CaZnAl4 in F-43m, in the CaMgAl4 lattice | WC | density of states N(E) averaged over approximately EF ± 0.2 eV: 0.477 states/eV per atom
white tin (Sn) | LAK | density of states N(E) averaged over approximately EF ± 0.2 eV: 0.477 states/eV per atom | mean Fermi velocity ⟨vF⟩: 12.59 10⁵ m/s
CsIrSe2 in P63/mmc | PBEsol | second-order elastic constant C13: 36.73 GPa | second-order elastic constant C33: 77.09 GPa | second-order elastic constant C44: 31.60 GPa | Poisson's ratio νH in the Hill approximation: 0.266 | vL (polycrystal): 3.666 km/s | S-wave velocity of the polycrystalline material: 2.069 km/s
Sc2InAl3N6 in Pm | r²SCAN+D3(BJ)-ATM | formation energy from the elements: -1.37 eV/atom
ordered Ba0.5Sr0.5Cu in P4/mmm, in the BaSrZn2 lattice | HSE06 | computed bandgap energy: 0.00 eV
RbAgS in P6_3/mmc | GAM | computed minimum vertical band gap: 0.625 eV
Ag3NbS2TeSe in Cm | PET-OMat-S (machine-learned potential) | elastic Debye temperature θD: 166.3 K
Gd4O4SeS in C2/m | PBEsol | conduction-band effective mass: 1.53 mₑ
KRb2InF4 in Pm | PET-MAD-S 1.6 (machine-learned potential) | lowest zone-centre optic mode frequency (negative when imaginary): -158.4 1/cm
Mn8B3C in P422 | PET-OMat-S (machine-learned potential) | G_VRH: 110.8 GPa | Young's modulus (Voigt–Reuss–Hill average): 287.7 GPa | largest normal-mode wavenumber at the simulation cell's Brillouin-zone center: 607.3 1/cm | Poisson's ratio νH in the Hill approximation: 0.299 | vL (polycrystal): 7.106 km/s | S-wave velocity of the polycrystalline material: 3.806 km/s
ordered MgSe0.5Te0.5 in R-3m, at a pressure of 4 GPa | r2SCAN (remark: without LO-TO splitting) | maximum zone-center phonon frequency (no LO-TO splitting): 327 1/cm
Fe3Pt3Sb2As in P-6 | MS0 | computed bandgap energy: 0.00 eV